First-principles data

## MgS$_8$Y$_6$ in No. 225
r2SCAN meta-GGA results
Re ε$_r$ at 633 nm wavelength: -1.8
Im(ε) at 633 nm: 2.1